First-principles data

Calculations on Li_Rh in Cr3Si-type Nb₃Rh (1/8 substitution) with r2SCAN+SOC yield a density of states within about 0.4 eV of the Fermi level of 0.833 states/eV per atom. With r2SCAN+rVV10, we obtain for neutral Liᵢ in bismuth chromium fluoride BiCrF₆ (No. 148) (simulation box of 32 atoms) a calculated widest gap near the Fermi level of 2.611 eV and a calculated gap between filled and empty levels of 0.000 eV. With MACE-MPA-0 (machine-learned potential), we obtain for the (101̄0) surface plane of lead aluminum zirconium oxide PbAl₂ZrO₆ (No. 164) (11.9 Å thick film) a surface energy of -0.53 J/m2. Calculations on Mo substituting for Cr in CrPO5 (Cc) (1 in 4) with DFT (PBEsol) (remark: doubtful: two programs disagree under PBEsol) yield a substitution energy of -0.86 eV.